First-principles data

Calculations on A15 V3Pd with DFT (r2SCAN) yield an unscreened free-carrier plasma energy ħω_p of 2.46 eV, a lowest plasmon excitation energy of 10.50 eV, a −ε′/ε″ (633 nm) of 0.31, a solar absorptance αs (opaque) of 33 %, a visible light transmittance of a 10 nm film of 13 % and an interband ε2 averaged over 800–2500 nm of 67.
With r2SCAN+rVV10, we obtain for CuNb4Se8 (space group C2/m) an unscreened free-carrier plasma energy ħω_p of 2.10 eV, a minimum unscreened plasma energy over polarizations of 0.89 eV, a lowest plasmon excitation energy of 20.77 eV, a solar absorptance αs (opaque) of 65 %, a visible light transmittance of a 10 nm film of 38 % and a hyperbolic bandwidth of 0.00 eV.
Calculations on ZrCuSiP (space group P4/nmm) with DFT (r2SCAN) yield an unscreened free-carrier plasma energy ħω_p of 3.26 eV, a minimum unscreened plasma energy over polarizations of 2.20 eV, a lowest plasmon excitation energy of 18.91 eV, a solar absorptance αs (opaque) of 49 %, a visible light transmittance of a 10 nm film of 24 % and a hyperbolic bandwidth of 0.00 eV.
With DFT (r2SCAN), we obtain for Fe2CoAl (space group P4mm) an unscreened free-carrier plasma energy ħω_p of 3.02 eV, a minimum unscreened plasma energy over polarizations of 0.96 eV, a lowest plasmon excitation energy of 17.31 eV, a solar absorptance αs (opaque) of 41 %, a visible light transmittance of a 10 nm film of 17 % and a hyperbolic bandwidth of 0.00 eV.